At the r2SCAN+rVV10 level, BaCrSi$_2$O$_6$ (I4/mmm) shows a magnetic moment of 0.00 μB per atom.
According to DFT (PBE), Th$_3$MnAl$_3$Ge$_2$ (P$\bar{6}$2m) has a magnetic moment of 0.00 μB per atom.
At the DFT (r2SCAN) level, Li$_4$NiFe$_3$O$_8$ (C2/m) shows a magnetic moment of 0.00 μB per atom.
According to r2SCAN+U+rVV10, Ni3O4 (Cmmm) has a magnetic moment of 0.00 μB per atom.